| compound | symmetry | system | theory | remark | result |
|---|---|---|---|---|---|
| BaCaZn2Ga2 | P-3m1 | - | r2SCAN+rVV10+SOC | - | density of states within about 0.4 eV of the Fermi level 0.444 states/eV per atom |
| pyrite-type SiN2 | - | - | TASK | - | median energy of the optical transitions 12.37 eV |
| AlB2 | P6/mmm | (11-20) surface, 4.5 Å film | r2SCAN+D3(BJ) | doubtful: it includes the strain energy of another functional's geometry | surface energy 2.60 J/m² |
| NiCuP | #216 | Au_Ni defect, substituted fraction x = 1/8 | HSE06 | - | density of states within about 0.4 eV of the Fermi level 0.441 states/eV per atom |
| KScSe2 | R-3m | (11-20) surface, 3.9 Å film | PET-MAD-S 1.6 (machine-learned potential) | - | surface energy 0.40 J/m² |
| V2HfSrO8 | #2 | Va_O^× defect (site 2 of 3), relative to the pure elements, supercell of 36 atoms | HSE06 | - | formation energy 4.10 eV |
| Cu6Ca3As3SbP2 | #157 | - | MACE-MPA-0 (machine-learned potential) | - | shear modulus (Hill average) 20.24 GPa; Young's modulus (Hill average) 54.52 GPa; highest zone-centre vibration of the computed cell 272.7 cm⁻¹; energy of mixing from CaCu2AsSb and CaCu2AsP in the P3m1 structure -1.981 meV/atom; Poisson's ratio (Hill average) 0.347; longitudinal speed of sound in a polycrystal 4.111 km/s |
| Cd5ZnSe3Te3 | P3m1 | neutral Se vacancy (site 2 of 3), 36-atom cell | HSE06 | - | theoretical widest gap near the Fermi level 1.265 eV; theoretical gap between filled and empty levels 1.265 eV |
| Co8Pd | I4/mmm | neutral Pd-on-Co antisite (next to 11 Co and 1 Pd), 27-atom cell | r2SCAN | - | mean outward shift of the defect site's first shell of neighbours 0.046 Å; largest shift of a host atom 0.061 Å |
| germanium diselenide | #43 | W_Ge defect (site 1 of 2), substituted fraction x = 1/12 | r2SCAN | doubtful | lattice constant c 7.419 Å |
| Bi2Sb4S4Te5 | - | sheet | LDA | - | electron affinity 4.90 eV |
| NiPd2Te6 | #162 | - | BEEF-vdW | - | volume 25.5 Å³ per atom |